Computed values

When a (111) slab of metallic silver (Ag) (Fm-3m) (assuming the surface does not reconstruct) is calculated with r²SCAN+rVV10 on rescaled PBEsol geometries (remark: not checked against measurements), the surface energy σ is 1.17 J m⁻². Experimentally, Ag (Fm-3m) has a mean surface energy of 1.13 J/m² (solid-vapor). When a freestanding (010)-oriented monoclinic HfO2 (P21/c) thin film with a thickness of 6 cation layers (NH substituted for O on both faces, 1 per face per 26 Å² cell) is calculated with LDA on r²SCAN+rVV10 geometries (remark: not checked against measurements), the surface energy σ (mean of both faces, relative to the crystal and free NH3 and H2O at 0 K) is 2.34 J m⁻², the E_form referenced to monoclinic P21/c bulk and free molecular NH3 and H2O at 0 K is 641.3 meV per cation and the substitution energy relative to the clean slab, per O replaced by NH, with NH3 as reactant and H2O as by-product (negative if exothermic) is 0.998 eV. When a free-standing (101) slab of polar orthorhombic (Pca21) ZrO2 with 4 cation layers (3 adsorbed H2O per face in a 37 Å² cell, negative face given 1 H⁺ taken from the positive face, polar direction c) is calculated with r²SCAN on r²SCAN+rVV10 geometries (remark: not checked against measurements), the surface energy σ (mean of both faces, relative to the crystal and free H2O at 0 K) is -0.15 J m⁻², the relative energy (references: bulk monoclinic P21/c and free H2O, 0 K) is -38.6 meV per cation, the energy of the parent bulk crystal relative to the bulk monoclinic (P21/c) phase is 50.0 meV per cation and the H2O uptake energy per cell with respect to the clean slab (negative values favor uptake) is -8.769 eV. When a (10-12) slab of tantalum disilicide (TaSi2) (P6422) (outer planes as cut: Si/Si2/Si/TaSi at depths of 0.0/0.5/0.9/1.3 Å) is calculated with r²SCAN+rVV10//rev-vdW-DF2 (remark: not checked against measurements), the surface energy σ (at mid-range chemical potentials) is 2.37 J m⁻². When a freestanding (001)-oriented monoclinic Hf0.5Zr0.5O2 (P21/c) thin film with a thickness of 4 cation layers (interleaved Hf and Zr planes, top and bottom surfaces each with 2 H2O adsorbed per 27 Å² cell) is calculated with HSE06 on r²SCAN+rVV10 geometries (remark: the same calculation in r2SCAN+rVV10 missed its lab check), the surface energy σ (mean of both faces, relative to the crystal and free H2O at 0 K) is 0.02 J m⁻² and the adsorption energy per H2O relative to the bare film (negative if favorable) is -1.238 eV. We ran PBEsol on r²SCAN+rVV10 geometries on free-standing TiO2 in the rutile structure (P42/mnm, (001) slab, thickness = 10 cation layers) (2 by 2 cell, each surface having taken up 4 NH3 for every 84 Å²) (remark: not checked against measurements) and found that its surface energy σ (mean of both faces, relative to the crystal and free NH3 at 0 K) is 0.49 J m⁻² and its adsorption energy per NH3 relative to the bare film (negative if favorable) is -1.082 eV. We ran r²SCAN on r²SCAN+rVV10 geometries on a free-standing (0001) film of 4 cation layers cut from wurtzite (P63mc) GaN (2×2 cell, with 3 × (F⁻ added on the positive face and H⁺ added on the negative face) per 35 Å² cell) (remark: not checked against measurements) and found that its surface energy σ (mean of both faces, relative to the crystal and free HF at 0 K) is 0.10 J m⁻² and its excess energy over bulk wurtzite (space group P63mc) and isolated HF at 0 K is 28.2 meV per cation. We ran r²SCAN+rVV10//rev-vdW-DF2 on a (102) slab of dinickel silicide (Ni2Si) (Pnma) (outer planes as cut: Si/Si/Si/Si at depths of 0.0/0.1/0.2/0.3 Å, axes: 5.0 × 3.7 × 7.0 Å) (remark: not checked against measurements) and found that its surface energy σ (at mid-range chemical potentials) is 2.57 J m⁻². When an unsupported slab model of β-Ga2O3(-201) built from 6 cation layers of the C2/m crystal (planes indexed in a 12.2 × 3.0 × 5.8 Å lattice, (2×1) surface mesh, loading of 6 H2O/45 Å² on each face) is calculated with LDA on r²SCAN+rVV10 geometries (remark: the same calculation in r2SCAN+rVV10 missed its lab check), the surface energy σ (mean of both faces, relative to the crystal and free H2O at 0 K) is -1.77 J m⁻² and the adsorption energy per H2O relative to the bare film (negative if favorable) is -1.326 eV. We ran optB88-vdW//rev-vdW-DF2 on a (110) slab of zirconium trialuminide (ZrAl3) (I4/mmm) (outer planes as cut: Al2Zr2/Al4/Al2Zr2/Al4 at depths of 0.0/1.4/2.8/4.3 Å, axes: 4.0 × 4.0 × 17.3 Å) (remark: not checked against measurements) and found that its surface energy σ (at mid-range chemical potentials) is 2.04 J m⁻². We ran r²SCAN+rVV10//rev-vdW-DF2 on a (100) slab of platinum monosilicide (PtSi) (Pnma) (outer planes as cut: Si/Si/Pt/Pt at depths of 0.0/0.8/1.8/1.9 Å, axes: 5.7 × 3.6 × 6.0 Å) (remark: not checked against measurements) and found that its surface energy σ (at mid-range chemical potentials) is 2.02 J m⁻². When the (201) surface of TiSi (Pnma) (outer planes as cut: TiSi/Ti/Ti/TiSi at depths of 0.0/0.6/0.7/1.3 Å, axes: 6.5 × 3.6 × 5.0 Å) is calculated with RPBE//rev-vdW-DF2 (remark: not checked against measurements), the surface energy σ (at mid-range chemical potentials) is 2.47 J m⁻².